Simulation summary

Crystal; Symmetry; System; Method; Result
cobalt monogermanide; Pm-3m; -; GGA-PBE; "density of states within about 0.2 eV of the Fermi level 0.439 states/eV per atom; mean Fermi velocity 5.125 10⁵ m/s; spin polarisation near the Fermi level -9.34 %; largest spin moment on one atom 0.863 μB; energy relative to the P213 structure 162.7 meV/atom"
Ru3Co2Ni3; P-4m2; lattice fixed to that of Fe3Co2Ni3; GGA-PBE; "density of states within about 0.2 eV of the Fermi level 1.364 states/eV per atom; spin polarisation near the Fermi level -22.93 %; largest spin moment on one atom 0.970 μB"